Formula & System & Method & Remark & ΔH(298 K) relative to separated reactants [kJ/mol] \\
\hline
gas-phase adduct of Sn(CH₃)₂F₂ with HF preceding protonolysis to Sn(CH₃)F₃ and CH₄ & singlet & PBE0-D3(BJ)//ωB97X-D3(BJ) & not checked against measurements & -38.2 \\
the product complex of the gas-phase ligand exchange SiF3CH2CH3 + Zn(C2H5)2 → SiF2(CH2CH3)2 + Zn(C2H5)F & singlet & ωB97M-V//ωB97X-D3(BJ) & not checked against measurements & -5.7 \\
intermediate of the gas-phase ligand exchange Co(Me-amd)2 + AlCl3 → Co(Me-amd)Cl + Al(Me-amd)Cl2 & quartet, with both the old and the new bonds; Me-amd: N,N'-dimethylacetamidinate & PW6B95-D3(BJ)//ωB97X-D3(BJ) & not checked against measurements & -230.5 \\
an intermediate of the gas-phase oxidative addition RuH2(PF3)3 + SiH2Cl2 → RuH3(SiHCl2)(PF3)3 & singlet, with both the old and the new bonds & PBE0-D3(BJ)//ωB97X-D3(BJ) & not checked against measurements & -141.9 \\
the reactant complex of the gas-phase ligand exchange GaF3 + Si(CH3)3(N(CH3)2) → Ga(N(CH3)2)F2 + SiF(CH3)3 & singlet & r²SCAN-D4//ωB97X-D3(BJ) & not checked against measurements & -185.3 \\
reaction intermediate of Sn(CH₃)Cl + Al(CH₃)₃ → Sn(CH₃)₂ + Al(CH₃)₂Cl (ligand exchange, gas phase) & singlet, with both the old and the new bonds & ωB97M-V//ωB97X-D3(BJ) & not checked against measurements & -88.8 \\
reactant complex of the gas-phase protolysis MoO2(acac)2 + HCl → MoO2(acac)Cl + Hacac & singlet; Hacac: acetylacetone (enol), acac: acetylacetonate & r²SCAN-D4//ωB97X-D3(BJ) & not checked against measurements & -34.4 \\
reaction intermediate of NiCl₂ + AlH(CH₃)₂ → NiHCl + Al(CH₃)₂Cl (ligand exchange, gas phase) & triplet, with both the old and the new bonds & PW6B95-D3(BJ)//ωB97X-D3(BJ) & not checked against measurements & -164.3 \\